Calculated properties

formula & symmetry & system & method & remark & result & expt. \\
\hline
Al4N3P & R3m & - & DFT-PBEsol & without LO-TO splitting & highest Γ-point phonon frequency 730 1/cm & - \\
TaNbPdTe6 & Cm & - & HSEsol & - & density of states within about 0.2 eV of the Fermi energy 0.213 states/eV per atom & - \\
Sc4PtCu2Ga & R-3m & - & DFT-PBEsol & - & volume 17.1 Å³ per atom & - \\
WCrN2 & Cm & (001) plane strained biaxially by -1.5% & DFT-PBEsol & - & computed energy band gap 0.00 eV & - \\
Mn2FeGaN & P4/mmm & - & DFT-HSE06 & - & maximum spin magnetic moment on a single atom 3.789 μ_B & - \\
Ag2Cu2Rh3 & Cmcm & - & DFT-r2SCAN & - & volume 14.2 Å³ per atom & - \\
Pb4Au3SrBaAs & Pmm2 & lattice fixed to that of BaSrAu3Al4As & DFT-r2SCAN & - & nearest-neighbor distance averaged over all atoms 2.748 Å; average distance from the Pb site to its first coordination shell 2.649 Å & - \\
Ga2NiPt4La & R-3m & - & PET-OMat-S (machine-learned potential) & without LO-TO splitting & highest Γ-point phonon frequency 243 1/cm & - \\
V3TaB4 & Cm & ordered Imm2 structure & RPA@r2SCAN & - & relative energy vs. Cm ordering 0.996 meV atom⁻¹ & - \\
HfZr3Ti3Ga & P3m1 & - & OFR2 & - & computed energy band gap 0.00 eV & - \\
Al5NiAgBa & C2/m & -1.5% strain applied along the [010] axis & DFT-PBEsol & - & volume 18.9 Å³ per atom & - \\
KU2Se6 & Immm & - & PBEsol+SOC & - & density of states within about 0.2 eV of the Fermi energy 1.275 states/eV per atom; maximum spin magnetic moment on a single atom 1.391 μ_B; largest magnitude of the atomic orbital moment μ_L 1.849 μ_B & - \\
Ag2GeS3 & Cm & - & DFT-PBEsol & - & calculated density 4.847 g/cm3; nearest-neighbor distance averaged over all atoms 2.324 Å; lattice constant a 6.961 Å; unit-cell parameter b 11.88 Å; c-axis length 6.795 Å; ∠(a, c) of the conventional cell 110.3 degrees & Ag2GeS3 (orthorhombic, Cmc21): density = 4.828 g/cm³ (calculated from lattice parameters, X-ray) \\
AgH2PO4 & Fdd2 & lattice fixed to that of KH2PO4 & DFT-HSE06 & - & computed energy band gap 4.39 eV & - \\
AlCo6Ni & P4/mmm & - & mBEEF & - & computed energy band gap 0.00 eV & - \\
B5PAs2Sb2 & I-4m2 & - & PET-OMAD-S+D3(BJ) (machine-learned potential) & - & C44 110.5 GPa; Hill-averaged Poisson ratio 0.214; Vickers hardness predicted by an empirical model 14.02 GPa; isotropic aggregate V_P 6.789 km s⁻¹; transverse wave speed c_T in a polycrystalline solid 4.095 km s⁻¹; θ_D from elastic constants 554.7 K & - \\
GaTlLi2Se2Te2 & P1 & - & PET-OMAD-S (machine-learned potential) & - & ΔH_f -0.58 eV atom⁻¹ & - \\
Sc4AsSe4 & C2/m & - & DFT-PBEsol & - & K_0 65 GPa & - \\
MgPb3Se4 & R-3m & -1.5% strain applied along the [1-100] axis & DFT-PBEsol & - & strain energy 1.104 meV atom⁻¹; uniaxial stress σ (positive in tension) -0.869 GPa & - \\
Hf2GeSiO8 & P-4m2 & - & GW (G₀W₀@PBEsol) & - & computed energy band gap 4.96 eV & - \\
Bi4Rh3CoS4 & R3 & - & WC & doubtful: it includes the strain energy of another functional's geometry & ΔH_f -0.42 eV atom⁻¹ & - \\
TiCu2S3 & Cc & - & DFT-HSE06 & - & computed energy band gap 1.30 eV & - \\
Cu3Au-type SnPd3 & - & (001) plane strained biaxially by -1% & TM & - & strain energy 3.110 meV atom⁻¹; average in-plane stress (σ_xx + σ_yy)/2 (tensile > 0) -2.482 GPa & - \\
CdSn2O3 & Pmn21 & - & r2SCAN+D3(BJ) & - & volume 19.2 Å³ per atom & - \\